Simulation summary

Crystal & Symmetry & Method & Result \\
\hline
Hf$_{3}$Ti$_{7}$Ga$_{3}$Sb$_{3}$ & P$\bar{6}$2m & DFT-r2SCAN & number of electrons in occupied 4p states per Ga atom 2.7; mean energy of the filled gallium 4p states measured from the Fermi level -2.37 eV; number of electrons in occupied 5s states per Sb atom 1.4; mean energy of the filled antimony 5s states measured from the Fermi level -10.70 eV; number of electrons in occupied 5p states per Sb atom 3.6; mean energy of the filled antimony 5p states measured from the Fermi level -4.09 eV \\
K$_{2}$LiNiBr$_{6}$ & R$\bar{3}$m & r2SCAN+U+rVV10 & number of electrons in occupied 3p states per K atom 6.0; mean energy of the filled potassium 3p states measured from the Fermi level -12.41 eV; number of electrons in occupied 3d states per Ni atom 8.3; mean energy of the filled nickel 3d states measured from the Fermi level -3.51 eV; number of electrons in occupied 4p states per Br atom 5.5; mean energy of the filled bromine 4p states measured from the Fermi level -1.62 eV \\